Within r2SCAN meta-GGA, a (01-15)-oriented SrY<sub>2</sub>Rh<sub>9</sub> surface (space group R-3m) is found to have an electron work function of 3.7 eV.
Within r2SCAN meta-GGA, a (1 0 1)-oriented LaPtN surface (space group P4<sub>2</sub>/mmc) is found to have a surface energy σ of 0.9 J/m².
Within r2SCAN+rVV10, HfTaSe<sub>4</sub> (space group P2<sub>1</sub>/m) is found to have a density ρ of 7.96 g cm⁻³, an E<sub>hull</sub> (compound itself excluded from the hull) of 34 meV per atom, an atomization energy per atom of 5.51 eV atom⁻¹ and a density of states at the Fermi level of 0.33 per eV per atom.
Within vdW-DF3-opt2, BaMoS<sub>4</sub> (space group I4<sub>1</sub>/a) is found to have a density ρ of 3.62 g cm⁻³ and an E<sub>hull</sub> (compound itself excluded from the hull) of 207 meV per atom.
Within r2SCAN meta-GGA, BeGeAs<sub>2</sub> (space group Pna2<sub>1</sub>) is found to have a theoretical band gap of 0.7 eV.
RbBaPdTaO<sub>6</sub> (space group F-43m) was studied in r2SCAN+rVV10, where its formation energy per atom equals -2.3 eV atom⁻¹.
Li<sub>2</sub>In (space group P6/mmm) (compare: structure) was studied in LDA against the same structure, where its E − E<sub>ref</sub> (LDA, ref: lower-energy structure in the trial report) equals 23 meV per atom.
Cs2CuAlCl6 (space group P-1) was studied in r2SCAN meta-GGA, where its self-trapping energy for holes equals 1.19 eV and its single-particle level of the hole polaron measured from the VBM equals 2.16 eV.
Ca<sub>4</sub>Fe<sub>6</sub>Ni<sub>5</sub> (space group P-62m) was studied in r2SCAN meta-GGA, where its largest local moment equals 2.96 μ_B, its saturation magnetisation μ_0M_s equals 0.87 T, its abs(P(E<sub>F</sub>)) equals 72 % and its energy change from FM to the most stable non-FM ordering equals 26 meV per magnetic atom.
Within r2SCAN+rVV10, BeCl2 (space group R3m) is found to have a magnetization M of 0.0 μB per atom.
Within r2SCAN meta-GGA, V<sub>Bi</sub><sup>×</sup> in SrSn<sub>2</sub>Bi (space group R-3m) is found to have a vacancy-induced Δμ<sub>tot</sub> of 0.00 μ_B.
Within an estimate of Ce³⁺'s light (r2SCAN+U ΔSCF and a learned potential's force constants, scaled to measurement), NaLi<sub>2</sub>Gd<sub>2</sub>AlSi<sub>2</sub>O<sub>8</sub>F<sub>4</sub> (space group Ibca) is found to have an estimated Ce³⁺ 5d→4f emission energy of 2.46 eV.